Task: estimate the HSE result for ZrIrRhIn (space group I4̄m2).
Answer: formation energy -0.9 eV per atom

Task: estimate the PET-OMAD-S (machine-learned potential) result for InAl3P2As2 (space group Cmm2).
Answer: formation energy -0.4 eV per atom

Q: What does r²SCAN give for CdSnS2 (space group Amm2) (remark: doubtful: it includes the strain energy of another functional's geometry)?
A: The formation energy is -0.5 eV per atom.

Task: estimate the LDA result for RbNaH2 (space group Amm2).
Answer: formation energy -0.2 eV per atom

Q: What does optPBE-vdW give for Hf₂Cr₃Mn (space group R3̄m)?
A: The formation energy is -0.2 eV per atom.

Q: What does WC give for K₂AuI (space group Fm3̄m) (remark: doubtful: it includes the strain energy of another functional's geometry)?
A: The formation energy is -0.8 eV per atom.

Task: estimate the PET-MAD-S 1.6 (machine-learned potential) result for GaAl₃P₂Sb₂ (space group R3m).
Answer: formation energy -0.4 eV per atom

Q: What does r²SCAN+rVV10+SOC give for V₄ZnInN₂ (space group P6̄m2)?
A: The formation energy is -0.8 eV per atom.

Task: estimate the PET-OMat-S (machine-learned potential) result for Hf₂ZrTa₃Fe₆ (space group Cmmm).
Answer: formation energy -0.2 eV per atom

Task: estimate the MACE-MPA-0 (machine-learned potential) result for LiTaSe3 (space group R3c).
Answer: formation energy -0.7 eV per atom

Task: estimate the LDA result for Ga₂Al₂PAs₃ (space group Cm) (remark: doubtful: it includes the strain energy of another functional's geometry).
Answer: formation energy -0.4 eV per atom

Q: What does r²SCAN+rVV10 give for CuNi₂Al₃ (space group P4/mmm) (remark: doubtful: it includes the strain energy of another functional's geometry)?
A: The formation energy is -0.6 eV per atom.

Q: What does LDA give for Sc₃AlC (space group P6₃/mmc)?
A: The formation energy is -0.5 eV per atom.

Task: estimate the AM05 result for ZnSiP₂ (space group Pna2₁) (remark: doubtful: it includes the strain energy of another functional's geometry).
Answer: formation energy -0.3 eV per atom
Experiment gives ZnSiP2 (I-42d) a formation enthalpy of -123.9 kJ/mol.

Q: What does HSE give for ScIrRhGa (space group F4̄3m)?
A: The formation energy is -1.1 eV per atom.

Task: estimate the N12 result for Zn₄SSeTe₂ (space group Cm).
Answer: formation energy -0.5 eV per atom

Q: What does HSE give for Ga₆SbAs₅ (space group Cm)?
A: The formation energy is -0.3 eV per atom.

Task: estimate the r²SCAN result for Mo₂Co₃Cu (space group P6̄m2).
Answer: formation energy 0.3 eV per atom

Q: What does MACE-MPA-0+D3(BJ) (machine-learned potential) give for RbK3Zn2Se4 (space group Cm)?
A: The formation energy is -1.1 eV per atom.

Task: estimate the GGA-PBEsol result for LaRhNi (space group Imma).
Answer: formation energy -0.5 eV per atom

Q: What does r²SCAN+rVV10 give for Cs3TaSe2Po2 (space group Fmm2)?
A: The formation energy is -1.1 eV per atom.

Q: What does optB88-vdW give for NbW₂S₄Te₂ (space group Cm)?
A: The formation energy is -0.8 eV per atom.

Q: What does mBEEF give for MgAg₂SnS₄ (space group P4̄2m)?
A: The formation energy is -0.6 eV per atom.

Task: estimate the r²SCAN result for Cu₃AuSn₂ (space group P3̄m1).
Answer: formation energy 0.2 eV per atom